Simulation summary

Calculations on V₅Se₂S₂ (space group No. 12) with MACE-MPA-0 (machine-learned potential) yield an average volume per atom of 14.9 Å³/atom. Calculations on Mg₃Cd₃SSe₅ (space group No. 8) with PBEsol+D3 (remark: doubtful: it includes the strain energy of another functional's geometry) yield an enthalpy of formation of -0.90 eV/atom. With r²SCAN, we obtain for Te incorporated on the Bi sublattice (TeBi) in SrZnBiF (space group No. 129) (1/8 substitution) (remark: doubtful) a substitution energy of -0.58 eV. Calculations on VO₂ (space group No. 12) with PBEsol yield a total magnetic moment per atom of 0.33 μB per atom. With r²SCAN, we obtain for a neutral Y-on-In antisite (YIn) in Y₃PtAu₂In₃ (space group No. 157) (supercell size: 27 atoms, reference: pure elements) a ΔEf of 0.46 eV. With HSE06, we obtain for a neutral O interstitial in Cd6SSe5 (space group P31m) (36-atom cell) a displacement d_max of the most displaced host atom of 0.612 angstrom. Calculations on a neutral O monovacancy (VO) (next to 3 Si) in ZrSi₃O₈ (space group No. 65) (24 atoms/cell) with PBE0 (remark: doubtful) yield a calculated largest Eg near the Fermi energy of 2.979 eV. With HSE06, we obtain for the (010) surface of CaLaCuTe3 (space group P21/m) (6.4 Å film) an EA of 3.49 eV. With SCAN+rVV10, we obtain for GeTe₂ (space group No. 164) a density of states N(E) averaged over approximately EF ± 0.4 eV of 0.530 states/eV per atom. With PBEsol, we obtain for the (001) TiPd₄ surface (space group No. 87) (t_film = 5.8 Å) a surface formation energy of 1.94 J/m^2. With HSE06, we obtain for a sheet of CoCl3 (space group C2/m) (3 layers) an EA of 4.87 eV. With MACE-MPA-0 (machine-learned potential), we obtain for ordered Ti₃In₀.₅Ga₀.₅O (space group No. 38) an enthalpy of formation of -1.27 eV/atom. With PBEsol, we obtain for the (100) surface of TiNi5Cu2 (space group I4/mmm) (5.4 Å film) a surface formation energy of 2.47 J/m^2. Calculations on ordered Bi₂Se₀.₅STe₁.₅ (space group No. 6) with rev-vdW-DF2 (remark: doubtful: the gap is so narrow that the bands may be inverted) yield an average electron effective mass of 0.15 m_0. With PBEsol+DMFT, we obtain for the (100) LiFeO₃ surface (space group No. 52) (t_film = 7.1 Å) (remark: not the ground state) a largest long-lived d-shell local moment in the paramagnetic state of 2.837 μB and a largest unscreened (instantaneous) d-shell local moment of 3.095 μB. Calculations on Ga incorporated on the In sublattice (GaIn) (site 2 of 3) in In₃P₂As (space group No. 115) (1/24 substitution) with LDA (remark: doubtful: it includes the strain energy of another functional's geometry) yield a substitution energy of -0.20 eV.